Simulation summary

PET-MAD-S 1.6 (machine-learned potential) run on monoclinic VCrH in Cm, +3% biaxial strain in the (001) plane finished: volume per atom = 9.2 Å3/atom